First-principles data

1. MnVSb2Br2 in Pm, cell parameters taken from MnVAs2Br2: MS2 magnetization M 0.35 μB/atom
2. ordered Sn0.2Si0.8C in P3m1, under biaxial strain of +1.5% in the (0001) plane: vdW-DF-C09 CBM effective mass 0.33 m_0
3. BaCaRu2O6 in Amm2: SevenNet-0 (machine-learned potential) (remark: without LO-TO splitting) highest phonon wavenumber at q = 0 (without LO–TO splitting) 594 1/cm
4. Cd3Zn5S8 in P3m1: HSE06@PBE calculated band gap Eg 2.32 eV
5. LiCuS in P6_3/mmc, under biaxial strain of +3% in the (0001) plane: r2SCAN meta-GGA lowest zone-center optical phonon frequency (negative if imaginary) 29.13 1/cm
6. CaTaO3 in Pm-3m: MACE-MPA-0 (machine-learned potential) bulk modulus B 194 GPa
7. BiTeCl in P6_3mc, under biaxial strain of +4.5% in the (0001) plane: PET-OMat-S+D3(BJ) (machine-learned potential) V/N 33.4 Å³ per atom
8. Li4AlGa3O8 in P1: HSE06@PBE calculated band gap Eg 5.45 eV